DFT results

Formula	Space group	Case	Functional	Remark	Lattice constant c [Å]	Mean distance from the doped site to its nearest neighbour [Å]
ordered W0.75Mo0.25O3	No. 38	F at the O position (F_O) (site 1 of 5), 1/24 substitution	PBE	doubtful	7.958	2.002